Calculated properties

Compound	Symmetry	System	Functional	Remark	Result
ScIrSi3	I4mm	-	GGA-PBEsol	-	unit-cell parameter a 4.050 Å; cell parameter along the c axis 9.775 Å; mass density 6.658 g cm⁻³; average distance from each atom to its closest neighbor 2.433 Å; min. internuclear distance 2.277 Å
HfTaTiVSi8	Cm	-	RPBE	doubtful: it includes the strain energy of another functional's geometry	formation energy from the elements -0.34 eV per atom
InTe	-	two-dimensional structure	GGA-PBEsol	-	E_vac − E_CBM 3.86 eV
4H-Ag	P63/mmc	-	GGA-PBEsol	doubtful	density of states within about 0.4 eV of the Fermi energy 0.274 states/eV per atom